| Formula | Space group | System | Functional | Remark | Result |
|---|---|---|---|---|---|
| silicon monovacancy near the interface of Si<sub>3</sub>N<sub>4</sub> with the (001) face of silicon | - | 3.8 Å into the Si from interface 1, at a site bonded to 4 Si | DFT-r2SCAN | one site in one model; one charge is only metastable; includes a wider rearrangement of the stack; the same calculation in HSE06 missed its lab check | trap energy E<sub>T</sub> − E<sub>V</sub> for the +2/+1 transition, referenced to the Si valence band -0.04 eV |
| wurtzite AlN | P6<sub>3</sub>mc | defect pair of a substitutional Ga impurity at the Al site and a vacancy on the N sublattice, net spin 1 μB at charge 0 and 0 μB at charge -1, in a metastable form at charge 0 | HISS | such values missed their lab check | vertical emission energy for radiative capture of an electron by the defect in charge state 0 0.69 eV; E<sub>abs</sub> for electron photoemission to the conduction band from q = -1 (vertical) 2.40 eV; vertical luminescence energy for valence-band hole capture, initial defect charge -1 4.22 eV; vertical valence-band-to-defect transition energy, initial charge 0 5.93 eV |
| ordered Hf<sub>0.5</sub>Zr<sub>0.5</sub>O<sub>2</sub> | Cmmm | Li interstitial, in the growth that favours it most, with chemical potentials relative to the elements of -0.61 eV for Li | r2SCAN with HSE06 band edges + a polaron self-interaction correction | a lower state may be missing; the host itself is unstable; the chemical potentials are unsure; not checked against measurements | E<sub>f</sub>(q = 0, E<sub>F</sub> = E<sub>VBM</sub>) 0.93 eV |
| the reaction CH3CH2OH* → CH2CH2OH* + H* on Ru(0001) precovered with 11.8 F per nm² | - | 1.02 nm² cell | harmonic transition-state theory on RPBE//rev-vdW-DF2 | the barrier may be too high, as the path starts above the reactants' lowest state | log10 of the forward rate constant in s⁻¹ at 200 °C -12.3; log10 of the forward rate constant in s⁻¹ at 300 °C -8.1; log10 of the forward rate constant in s⁻¹ at 400 °C -5.2; log10 of the reverse reaction rate per site in s⁻¹ at unit coverages and 300 °C 11.4 |
| Mo(110), with half a layer of O in threefold hollows (2×1) | - | one impact of a neutral 50 eV Ar atom, incident along the normal, aimed at a point 0.1 Å from the middle of the widest gap between the top atoms, on a line that passes 1.57 Å from Mo 0.1 Å below the top and 1.60 Å from Mo 0.1 Å below the top, slab at 0 K, depths below the host's highest atom, negative above it | r2SCAN molecular dynamics | one trajectory, not a mean | E<sub>kin</sub>,slab(t = 0.8 fs) 0.00 eV; E<sub>kin</sub>,slab(t = 5 fs) 0.00 eV; E<sub>kin</sub>,slab(t = 9.2 fs) 0.00 eV; E<sub>kin</sub>,slab(t = 13.4 fs) 0.01 eV; E<sub>kin</sub>,slab(t = 17.8 fs) 0.08 eV; E<sub>kin</sub>,slab(t = 22.5 fs) 1.02 eV |
| c-In<sub>2</sub>O<sub>3</sub> | - | substitutional Co impurity at the In site, on the In site with 6 O neighbours at a mean 2.18 Å, net spin 1 μB at charge +1 and 2 μB at charge 0, in a metastable form at charge 0 | DD-r2SCAN | a lower electronic state was found; such values missed their lab check | vertical emission energy for radiative capture of an electron by the defect in charge state +1 1.01 eV; E<sub>abs</sub> for electron photoemission to the conduction band from q = 0 (vertical) 2.99 eV |
| α-cristobalite SiO2(101) with 4.9 single silanols per nm² | - | band of the Zn-O stretch of O bonded to Hf and Zn (one mode per cell) at the reacting site after the step Zn-O-H* + Hf(NMe2)4 → Zn-O-Hf(NMe2)3* + HNMe2 (earlier: ZnMe2 binds at O-H and loses Me as CH4, then H2O replaces the grafted group's Me with OH, releasing CH4), 1.6 nm² cell | r2SCAN+rVV10 | the product may have lower forms | average interatomic distance in the bonds that stretch 1.964 Å; Cartesian spring constant between the bonded atoms along the internuclear axis 6.1 eV/Å²; share of the assigned vibration in the band 78 % |
| a-GaZnO (Ga:Zn = 2:1) | - | Zn atom (bonded to 5 O; 2.55 Å from the defect) at interstitial H (charge -1; as a hydroxyl; nearest metals Zn at 2.4 Å, Ga at 2.4 Å, Ga at 2.4 Å, Zn at 2.5 Å and Ga at 2.6 Å) | HSE06 on r2SCAN geometries | such values missed their lab check; a learned potential made the glass; metals trap two of the electrons; includes a lasting rearrangement of the glass | ⁶⁷Zn quadrupole coupling constant (C_Q) 10.6 MHz |
| conversion of S(O)<sub>2</sub>(OH)(OOH) and SiH<sub>2</sub>(OH)(GeH<sub>3</sub>) to H<sub>2</sub>SO<sub>4</sub> and SiH<sub>2</sub>(OH)(OGeH<sub>3</sub>) in an aqueous medium | - | undissociated molecules at 1 mol/L in pure water, no explicit solvent | ωB97M-V/SMD//B3LYP-D4 | checked against only a few measurements | reaction Gibbs energy Δ<sub>r</sub>G at 25 °C -483.7 kJ mol⁻¹; reaction electronic energy -488.9 kJ mol⁻¹ |
| reaction N2* → 2 N* on Al-terminated D023-ZrAl3(110) | - | - | harmonic transition-state theory on optB88-vdW//rev-vdW-DF2 | the same calculation in rev-vdW-DF2 missed its lab check on barriers | log10 of the forward rate constant in s⁻¹ at 200 °C 10.8; log10 of the forward rate constant in s⁻¹ at 300 °C 11.3; log10 of the forward rate constant in s⁻¹ at 400 °C 11.5; log10 of the reverse reaction rate per site in s⁻¹ at unit coverages and 300 °C -9.0; log10 of the reactive uptake coefficient per gas-surface collision at T = 300 °C 0.0 |
| gas-phase reaction Si(OCH<sub>3</sub>)(OH)<sub>3</sub> + H<sub>2</sub>O → Si(OH)<sub>4</sub> + CH<sub>3</sub>OH | - | - | PBE0-D3(BJ)//ωB97X-D3(BJ) | the same calculation in ωB97M-V missed its lab check on activation energies | ΔH‡ (298 K, singlet path, vs. separated reactants) 68.0 kJ mol⁻¹ |
| initially bare rutile SnO2(110), after replacing 7.0 O per nm² by S | - | reaction O(surface) + H2S(g) → S(surface) + H2O(g), 1.29 nm² cell | (RPA+rSE)@PBEsol//r2SCAN+rVV10 | not checked against measurements; sensitive to the slab's thickness | average reaction energy from zero to this coverage -0.21 eV |